Calculated properties

LiVO$_2$ [No. 166] by PW91 (remark: doubtful: it includes the strain energy of another functional's geometry) -> E$_f$ -2.23 eV per atom
Mg$_2$AsCl [No. 166] by SevenNet-0 (machine-learned potential) -> V/N 21.7 Å³ per atom
Ti$_4$C$_3$N [No. 166] by LDA -> electronic density of states near the Fermi level (within about 0.4 eV) 0.218 states/eV per atom
Al$_6$AgAu [No. 123] by LAK -> electronic density of states near the Fermi level (within about 0.4 eV) 0.373 states/eV per atom
corundum-type In$_2$O$_3$, (0001) slab, 9.7 Å film by HSE06@PBE -> VBM depth below vacuum 7.48 eV [experimental value: In2O3 (Ia-3): ionisation energy = 8.15 eV]
YLuO$_3$ [No. 156], (11$\bar{2}$0) slab, 5.5 Å film by PBE -> surface energy 1.46 J m⁻²
ZrSnS$_2$Se$_2$ [No. 10] by r2SCAN+rVV10 (remark: doubtful) -> electronic density of states near the Fermi level (within about 0.2 eV) 0.093 states/eV per atom
wurtzite AlP [No. 186], (10$\bar{1}$0) slab, 10.0 Å film by PBE (remark: doubtful: it includes the strain energy of another functional's geometry) -> surface energy 0.79 J m⁻²